compound  symmetry  system  functional  remark  ΔE<sub>f</sub> [eV]
Cd4SSeTe2  R3m  neutral S-on-Se antisite, 32-atom cell, from the pure elements  GGA-PBE  -  0.04
Ga2AlPAs2  Pm  neutral As-on-P antisite (next to 3 Al and 1 Ga), 24-atom cell, from the pure elements  GGA-PBEsol  -  0.27
cubic boron arsenide  F-43m  neutral B-site vacancy (V<sub>B</sub>), supercell size: 32 atoms, chemical potential limit: As-rich  PET-OMat-S (machine-learned potential)  -  2.07
MgNi4S8  R-3m  neutral Ni vacancy (site 2 of 2), 26-atom cell, from the pure elements  LDA  doubtful: it includes the strain energy of another functional's geometry  2.17
ordered CdSe<sub>0.2</sub>Te<sub>0.8</sub>  Cm  neutral Cd-site vacancy (V<sub>Cd</sub>) (site 3 of 5), relative to the pure elements, supercell of 30 atoms  r²SCAN  -  3.26
gold  Fm-3m  neutral O at an interstitial site (O<sub>i</sub>), relative to the pure elements, supercell of 27 atoms  SevenNet-0 (machine-learned potential)  -  0.78
ordered HfSSe<sub>0.5</sub>Te<sub>0.5</sub>  P3m1  neutral Li at an interstitial site (Li<sub>i</sub>), relative to the pure elements, supercell of 24 atoms  PET-OMAD-S (machine-learned potential)  doubtful: it includes the strain energy of another functional's geometry  -1.42
SnGe2SeTe2  Cm  neutral Ge-on-Sn antisite, 24-atom cell, from the pure elements  r²SCAN  -  0.45
hexagonal-diamond germanium  -  neutral Cu at an interstitial site (Cu<sub>i</sub>), relative to the pure elements, supercell of 48 atoms  LDA  doubtful: it includes the strain energy of another functional's geometry  1.69
fluorite-type lanthanum dihydride  -  neutral H self-interstitial (H<sub>i</sub>), supercell size: 48 atoms, chemical potential limit: H-rich  r²SCAN  -  -0.57
HfNbO8Ti2  P1  neutral native Ti interstitial, 36-atom supercell, referenced to the pure elements  LDA  doubtful: it includes the strain energy of another functional's geometry  -0.19
YBCO (YBa2Cu3O7)  -  neutral Ba vacancy, 26-atom cell, from the pure elements  MACE-MPA-0 (machine-learned potential)  -  7.07
4H-ZnS  P63mc  neutral Zn vacancy (site 2 of 2), 32-atom cell, Zn-rich  PET-MAD-S 1.6 (machine-learned potential)  -  4.89
AlB2-type zirconium diboride  -  neutral B self-interstitial (B<sub>i</sub>), supercell size: 24 atoms, chemical potential limit: Zr-rich  PET-OMat-S (machine-learned potential)  -  7.13
TaBiS<sub>4</sub>  Cm  neutral Ta-site vacancy (V<sub>Ta</sub>), relative to the pure elements, supercell of 36 atoms  r2SCAN+D3(BJ)-ATM  -  4.95
In2Ga4N3As3  P3m1  neutral As-on-In antisite (3-fold site), 36-atom cell, from the pure elements  MACE-MPA-0 (machine-learned potential)  -  1.70
Ga2PSb  P-4m2  neutral Ga-on-Sb antisite, under +1% of biaxial strain in the (001) plane, 32-atom cell, from the pure elements  PET-OMAD-S (machine-learned potential)  -  1.18
MoZrS<sub>4</sub>  P-6m2  neutral Mo-on-S antisite defect (Mo<sub>S</sub>) (next to 3 Mo), relative to the pure elements, supercell of 24 atoms  rev-vdW-DF2  -  3.94
Sc<sub>3</sub>In<sub>4</sub>GaBAl<sub>3</sub>N<sub>12</sub>  P3  neutral N-site vacancy (V<sub>N</sub>) (site 1 of 8), relative to the pure elements, supercell of 24 atoms  GGA-PBEsol  -  3.99
Al<sub>3</sub>PAs<sub>2</sub>  C222  neutral As-site vacancy (V<sub>As</sub>) (site 2 of 3), relative to the pure elements, supercell of 24 atoms  revPBE+D3  doubtful: it includes the strain energy of another functional's geometry  4.25
Ba2ZnMoO6  Fm-3m  neutral Mo vacancy, 40-atom cell, from the pure elements  r²SCAN  -  16.93
GeSi<sub>11</sub>  Cm  neutral Si-site vacancy (V<sub>Si</sub>) (site 3 of 11), supercell size: 36 atoms, chemical potential limit: Si-rich  GGA-PBEsol  doubtful  3.12
HfZrTi2O8  Pm  neutral Zr-on-Ti antisite (site 1 of 2), 24-atom cell, from the pure elements  GGA-PBE  -  -0.69
VAlC<sub>2</sub>  P6<sub>3</sub>mc  neutral C self-interstitial (C<sub>i</sub>), relative to the pure elements, supercell of 32 atoms  GGA-PBEsol  -  1.32